Calculated properties

When the δ′-dititanium nitride(001) surface (11.0-Å-thick slab) is calculated with GGA-PBEsol, the density of states within about 0.2 eV of the Fermi level is 0.612 states/eV per atom.

We ran optB88-vdW on Nb1 O4 Ru1 (space group Cmmm) and found that its density of states within about 0.2 eV of the Fermi level is 0.662 states/eV per atom.

When PtNi3 (space group C2/c) is calculated with RPBE, the density of states within about 0.2 eV of the Fermi level is 1.571 states/eV per atom, the spin polarisation near the Fermi level is -74.17 % and the largest spin moment on one atom is 0.715 μB.

We ran GGA-PBEsol on the (010) surface plane of TiSi (titanium monosilicide) (space group Cmmm) (8.4-Å-thick slab) and found that its density of states within about 0.2 eV of the Fermi level is 0.873 states/eV per atom.

We ran PBE+D3(BJ) on a freestanding sheet of N1 Te2 Ti1 Zr1 (space group R3m) (2 ML) and found that its density of states within about 0.2 eV of the Fermi level is 0.408 states/eV per atom.

When the Co2 Si2 V1 W1(010) surface (space group Pmc21) (20.4-Å-thick slab) is calculated with GGA-PBEsol, the density of states within about 0.2 eV of the Fermi level is 0.870 states/eV per atom.

We ran GGA-PBEsol on As1 P1 Ta2 (space group P-6m2) and found that its density of states within about 0.2 eV of the Fermi level is 0.158 states/eV per atom and its mean Fermi velocity is 3.227 10⁵ m/s.

We ran GGA-PBEsol on the Fe1 Pb1 Ru2(110) surface (space group Fm-3m) (8.8-Å-thick slab) and found that its density of states within about 0.2 eV of the Fermi level is 1.170 states/eV per atom, its spin polarisation near the Fermi level is 30.02 % and its largest spin moment on one atom is 2.886 μB.

When the La1 Y1(11-20) surface (space group P3m1) (3.7-Å-thick slab) is calculated with vdW-DF2, the density of states within about 0.2 eV of the Fermi level is 2.559 states/eV per atom.

When the (100) surface plane of RuB2 (ruthenium diboride) (space group Pmmn) (5.7-Å-thick slab) is calculated with PW91, the density of states within about 0.2 eV of the Fermi level is 0.358 states/eV per atom.

When the C1 Hf3 N2(10-10) surface (space group P-3m1) (5.6-Å-thick slab) is calculated with GGA-PBEsol, the density of states within about 0.2 eV of the Fermi level is 0.461 states/eV per atom.

When the (11-20) surface plane of CrP (chromium phosphide) (space group P63/mmc) (9.1-Å-thick slab) is calculated with GGA-PBE (remark: doubtful), the density of states within about 0.2 eV of the Fermi level is 0.853 states/eV per atom.